First-principles data

CaMgFeH6 (F-43m) / GW (G0W0@PBE) / calculated lowest direct band-gap energy E_dir 2.662 eV
Zn₂AsI (P-6m2) / PET-MAD-S 1.6 (machine-learned potential) / atomic volume 22.6 Å³/atom